VASP (HSE06 single points, Freysoldt) run on fourfold vacancy beside Mg in polar HfO2 at Δμ(O) = −2 eV (remark: Fermi level 2 eV below the conduction edge) finished: energy of formation = 2.58 eV
VASP (PBEsol, Makov-Payne) run on vacancy on a fourfold site next to Ti and La in ZrO2 at a relative chemical potential Δμ(O) of −4.15 eV (remark: Fermi level 2 eV below the conduction edge) finished: energy of formation = 1.61 eV
Our DFT code (r²SCAN, Freysoldt) run on Cl (CN = 4) neighboring Ti and Si (Y2O3 host, Δμ(O) = −4.2 eV) (remark: Fermi level 2 eV below the conduction edge) finished: energy of formation = 1.16 eV